Calculated properties

Task: estimate the rev-vdW-DF2//r2SCAN+rVV10 result for the etch step (*O)2SiF(OH) + HF(g) + NH3(g) → (*O)2SiF2 + H2O(g) + NH3(g) (HF replacing OH, with NH3 as the proton's relay) on amorphous SiO2 with 4.1 OH per nm² (at a site where one Si atom starts bonded to F at 1.59, O at 1.59, O at 1.61, O at 1.63 Å, 1.45 nm² cell) (remark: r2SCAN+rVV10 missed its lab check on barriers; a higher saddle may lie on the way; a lower path may exist; one patch of a glass that a learned potential made; one site of one small amorphous model; the products lie above the transition state; the reference surface relaxed to a lower form; the saddle covers only a later part of the step; the surface is metastable, as it has a lower form).
Answer: reaction barrier with respect to the adsorbed reactant 0.65 eV, ETS − E_separated reactants -0.93 eV and max_(i<j) (Ej − Ei) along the reaction path, including desorption 1.38 eV